threefold-coordinated Ga with a dangling bond, bonded to two As and one O, near the interface of Al2O3 on the cation-terminated In0.5Ga0.5As(001) surface, 0.5 Å into the In0.5Ga0.5As from interface 2, the lower cation-terminated (001) face of In0.5Ga0.5As against Al2O3, total charge 0, reaction: Ga• + H2 → Ga-H + H by LC-ωPBE (remark: one path at one site in one model; the released atom ends up bonded, not free; not checked against measurements) → E_TS − E(DB⁰) − E(H2, gas) 1.01 eV, E_FS − E(DB⁰) − E(H2, gas) 0.71 eV, total-energy change from separated reactants to separated products 1.19 eV
a Si dangling bond (backed by three Si) near the interface of HfO2/SiO2 on Si(001), 0.6 Å into the Si from interface 4, the lower (001) face of Si against SiO2, total charge 0, reaction: Si• + H2 → Si-H + H by r²SCAN (remark: one path at one site in one model; the released atom ends up bonded, not free; an end point may not be fully relaxed; more than one step, with one saddle converged; the same calculation in HSE06 missed its lab check) → E_TS − E(DB⁰) − E(H2, gas) 1.28 eV
Ge dangling bond back-bonded to three Ge atoms near the HfO2/Ge(001) interface, 0.7 Å into the Ge from interface 2, the lower (001) face of Ge against HfO2, total charge 0, reaction: Ge• + H2 → Ge-H + H by r2SCAN+rVV10 (remark: one path at one site in one model; the released atom ends up bonded, not free; an end point may not be fully relaxed; more than one step, with one saddle converged; not checked against measurements) → E_TS − E(DB⁰) − E(H2, gas) 1.22 eV
near-interface N dangling bond with two Si back bonds for Si3N4 on polar-oriented Al0.25Ga0.75N, 5.5 Å into the amorphous Si3N4 from interface 1, the metal face, (0001), of Al0.25Ga0.75N against Si3N4, total charge 0, reaction: N• + H2 → N-H + H by HSE (remark: one path at one site in one model; an end point may not be fully relaxed; more than one step, with one saddle converged; not checked against measurements) → E_TS − E(DB⁰) − E(H2, gas) 1.18 eV
an N dangling bond (backed by three Ga) near the interface of SiO2 on the polar faces of GaN, 0.8 Å into the GaN from interface 2, the N face, (000-1), of GaN against SiO2, total charge 0, reaction: N• + H2 → N-H + H by r²SCAN (remark: one path at one site in one model; a higher saddle may be missing; not checked against measurements) → E_TS − E(DB⁰) − E(H2, gas) 0.60 eV
N dangling bond with three Ga back bonds close to the interface of Al2O3 on (0001) GaN, 1.1 Å into the GaN from interface 2, the N face, (000-1), of GaN against Al2O3, total charge 0, reaction: N• + H2 → N-H + H by RPBE (remark: one path at one site in one model; the released atom ends up bonded, not free; a doubtful saddle; no saddle lies above both ends; not checked against measurements) → E_TS − E(DB⁰) − E(H2, gas) 1.05 eV
N dangling bond with three Al back bonds close to the interface of Al2O3 on (0001) Al0.25Ga0.75N, 1.1 Å into the Al0.25Ga0.75N from interface 2, the N face, (000-1), of Al0.25Ga0.75N against Al2O3, total charge 0, reaction: N• + H2 → N-H + H by LC-ωPBE (remark: one path at one site in one model; the H2 is bound to the site; the released atom ends up bonded, not free; a doubtful saddle; no saddle lies above both ends; not checked against measurements) → E_TS − E(DB⁰) − E(H2, gas) 0.72 eV
silicon dangling bond back-bonded to three oxygen atoms near the interface of SiO2 with Si(110), 4.3 Å into the amorphous SiO2 from interface 2, total charge 0, reaction: Si• + H2 → Si-H + H by r²SCAN (remark: one path at one site in one model; the same calculation in HSE06 missed its lab check) → E_TS − E(DB⁰) − E(H2, gas) 0.53 eV, total-energy change from separated reactants to separated products 0.42 eV
Ge dangling bond back-bonded to three Ge atoms near the GeO2/Ge(001) interface, 1.5 Å into the Ge from interface 2, total charge 0, reaction: Ge• + H2 → Ge-H + H by LC-ωPBE (remark: one path at one site in one model; the released atom ends up bonded, not free; not checked against measurements) → E_TS − E(DB⁰) − E(H2, gas) 1.35 eV, E_FS − E(DB⁰) − E(H2, gas) 1.00 eV, total-energy change from separated reactants to separated products 1.22 eV
a Si dangling bond (backed by three O) near the interface of SiO2 on Si0.75Ge0.25(110) strained to Si, 4.3 Å into the amorphous SiO2 from interface 2, total charge 0, reaction: Si• + H2 → Si-H + H by HSE (remark: one path at one site in one model; this method missed its lab check) → E_TS − E(DB⁰) − E(H2, gas) 0.60 eV, total-energy change from separated reactants to separated products 0.28 eV
Si2=N• dangling bond near the Si3N4/Si(001) interface, 3.1 Å into the amorphous Si3N4 from interface 1, total charge 0, reaction: N• + H2 → N-H + H by HSE (remark: one path at one site in one model; not checked against measurements) → E_TS − E(DB⁰) − E(H2, gas) 0.53 eV, total-energy change from separated reactants to separated products -0.31 eV
a C dangling bond (backed by three Si) near the interface of Al2O3 on 4H-SiC(0001), 1.0 Å into the 4H-SiC from interface 2, the C face, (000-1), of 4H-SiC against Al2O3, total charge 0, reaction: among the atoms of C• + H2, a step that breaks C-H and Al-H and forms C-H, Al-H and Al-H by HSE (remark: one path at one site in one model; a more direct path may be much lower; the dangling bond's spin starts on another atom; an end point may not be fully relaxed; more than one step, with one saddle converged; this method missed its lab check) → E_TS − E(DB⁰) − E(H2, gas) 1.58 eV